[r²SCAN+rVV10] Ga₂SiTe (space group P3m1, no. 156), +2% biaxial strain parallel to (0001), zero out-of-plane strain: E(ε) − E(0) = 9.208 meV atom⁻¹, average in-plane stress (tensile positive) = 2.833 GPa
[CHGNet 0.3.0 (machine-learned potential)] O3-NaScO₂, ε_biax = -1.5% in the (0001) plane: E(ε) − E(0) = 4.403 meV atom⁻¹, average in-plane stress (tensile positive) = -3.954 GPa
[PET-OMAD-S+D3(BJ) (machine-learned potential)] MgGeNP (space group P3m1), +2% uniaxial strain along [11-20], other dimensions held: E(ε) − E(0) = 3.293 meV atom⁻¹, uniaxial stress (tension positive) = 3.218 GPa
[DFT-LDA] Si clathrate VIII, uniaxial ε_[001] = +3.6%, ε_⊥ = 0: E(ε) − E(0) = 13.10 meV atom⁻¹, uniaxial stress (tension positive) = 5.326 GPa
[SevenNet-0 (machine-learned potential)] AgCuAs2S2 (space group Pmn21), -1% biaxial strain in the (010) plane: E(ε) − E(0) = 0.733 meV atom⁻¹, average in-plane stress (tensile positive) = -0.524 GPa
[PET-OMat-S+D3(BJ) (machine-learned potential)] CuPt-type In₀.₅Al₀.₅P, uniaxial ε_[112̄0] = +2.25%, ε_⊥ = 0: E(ε) − E(0) = 4.555 meV atom⁻¹, uniaxial stress (tension positive) = 2.806 GPa
[MACE-MPA-0 (machine-learned potential)] InAl₂P₃ (space group Pmm2, no. 25), uniaxial ε_[010] = +3%, ε_⊥ = 0: E(ε) − E(0) = 9.380 meV atom⁻¹, uniaxial stress (tension positive) = 4.352 GPa
[PET-MAD-S 1.6 (machine-learned potential)] ScGaAl2N4 (space group Pm), +1.5% biaxial strain in the (010) plane: E(ε) − E(0) = 5.716 meV atom⁻¹, average in-plane stress (tensile positive) = 5.223 GPa
[DFT (PBEsol)] L12 PtAu₃, +0.5% uniaxial deformation along [111]: E(ε) − E(0) = 0.149 meV atom⁻¹, uniaxial stress (tension positive) = 0.601 GPa
[DFT (PBEsol)] InAlSb2 (space group P-4m2), -2.25% biaxial strain in the (001) plane, other dimensions held: E(ε) − E(0) = 12.89 meV atom⁻¹, average in-plane stress (tensile positive) = -2.765 GPa
[MACE-MPA-0 (machine-learned potential)] R8 Ge, ε_biax = +0.8% in the (0001) plane: E(ε) − E(0) = 0.849 meV atom⁻¹, average in-plane stress (tensile positive) = 0.770 GPa
[CHGNet 0.3.0 (machine-learned potential)] Fe₂PtNi (space group Pmm2, no. 25), ε_biax = -0.5% in the (010) plane: E(ε) − E(0) = 0.234 meV atom⁻¹, average in-plane stress (tensile positive) = -0.568 GPa
[vdW-DF-C09] cotunnite-type CaH₂ (space group Pnma, no. 62), +4.5% shear deformation between [001] and [100]: E(ε) − E(0) = 2.871 meV atom⁻¹, shearing stress = 1.778 GPa
[rev-vdW-DF2] 2H-MoTe2 (space group P63/mmc), +1% biaxial strain in the (0001) plane: E(ε) − E(0) = 2.207 meV atom⁻¹, average in-plane stress (tensile positive) = 1.453 GPa
[PET-OMat-S (machine-learned potential)] InN, ε_biax = -0.8% in the (0001) plane: E(ε) − E(0) = 1.496 meV atom⁻¹, average in-plane stress (tensile positive) = -1.904 GPa
[PET-OMat-S (machine-learned potential)] Lu2RhCoC2 (space group Pmmm), -1.5% biaxial strain in the (100) plane: E(ε) − E(0) = 7.548 meV atom⁻¹, average in-plane stress (tensile positive) = -5.622 GPa
[SevenNet-l3i5+D3(BJ) (machine-learned potential)] SbVBr₈ (space group P2, no. 3), ε_biax = -1.5% in the (010) plane: E(ε) − E(0) = 0.796 meV atom⁻¹, average in-plane stress (tensile positive) = -0.288 GPa
[DFT-LDA] SnSi₂ (space group I4̄m2, no. 119), ε_biax = +1.6% in the (110) plane: E(ε) − E(0) = 4.599 meV atom⁻¹, average in-plane stress (tensile positive) = 1.903 GPa
[MACE-MPA-0+D3(BJ) (machine-learned potential)] YLuSi₂O₇ (space group C2, no. 5), ε_biax = -1.5% in the (001) plane: E(ε) − E(0) = 3.874 meV atom⁻¹, average in-plane stress (tensile positive) = -3.248 GPa
[PW91] AlCl₃, atomically thin sheet, +3% in-plane biaxial strain: E(ε) − E(0) = 8.439 meV atom⁻¹, average in-plane stress (tensile positive) = 1.455 N/m
[DFT (PBEsol)] SnGe₄SeTe₄ (space group R3m, no. 160), uniaxial ε_[0001] = +1.5%, ε_⊥ = 0: E(ε) − E(0) = 0.919 meV atom⁻¹, uniaxial stress (tension positive) = 0.814 GPa
[SevenNet-l3i5 (machine-learned potential)] HfZrSi₂O₈ (space group I4̄m2, no. 119), ε_biax = +4.5% in the (001) plane: E(ε) − E(0) = 41.91 meV atom⁻¹, average in-plane stress (tensile positive) = 11.97 GPa
[PET-OMAD-S (machine-learned potential)] TiPtSi₂ (space group Pm, no. 6), +3% uniaxial deformation along [100]: E(ε) − E(0) = 4.205 meV atom⁻¹, uniaxial stress (tension positive) = 2.637 GPa
[CHGNet 0.3.0 (machine-learned potential)] Li₂ZnCdP₂ (space group P4̄m2, no. 115), uniaxial ε_[100] = +2%, ε_⊥ = 0: E(ε) − E(0) = 1.568 meV atom⁻¹, uniaxial stress (tension positive) = 1.377 GPa
[PET-OMat-S (machine-learned potential)] RuNi2Si6 (space group P-3m1), +1.6% biaxial strain in the (0001) plane: E(ε) − E(0) = 4.697 meV atom⁻¹, average in-plane stress (tensile positive) = 3.525 GPa
[SevenNet-l3i5 (machine-learned potential)] GeHfO₄ (space group P2₁/m, no. 11), -1.5% uniaxial deformation along [100] (remark: doubtful): E(ε) − E(0) = 0.896 meV atom⁻¹, uniaxial stress (tension positive) = -0.932 GPa
[DFT (PBEsol)] chalcopyrite AgGaSe2 (space group I-42d), -2.4% biaxial strain in the (001) plane: E(ε) − E(0) = 5.223 meV atom⁻¹, average in-plane stress (tensile positive) = -1.460 GPa
[PET-OMat-S (machine-learned potential)] Cu₁₂Sn₃Sb (space group Pmm2, no. 25), ε_biax = -0.75% in the (001) plane: E(ε) − E(0) = 0.568 meV atom⁻¹, average in-plane stress (tensile positive) = -0.831 GPa
[MACE-MPA-0 (machine-learned potential)] hexagonal Mg₂Ni (space group P6₂22, no. 180), ε_biax = -1% in the (112̄0) plane: E(ε) − E(0) = 1.315 meV atom⁻¹, average in-plane stress (tensile positive) = -1.229 GPa
[DFT (PBEsol)] ordered SnS₀.₇₅Se₀.₂₅ (space group Cmmm, no. 65), ε_biax = +2.25% in the (001) plane: E(ε) − E(0) = 7.920 meV atom⁻¹, average in-plane stress (tensile positive) = 2.289 GPa
[DFT (r2SCAN)] TiPtSi (space group F4̄3m, no. 216), ε_biax = -1.6% in the (001) plane: E(ε) − E(0) = 6.383 meV atom⁻¹, average in-plane stress (tensile positive) = -3.725 GPa
[DFT (PBE)] HfNbO4 (space group I41/amd), +1.5% biaxial strain in the (100) plane: E(ε) − E(0) = 7.900 meV atom⁻¹, average in-plane stress (tensile positive) = 7.964 GPa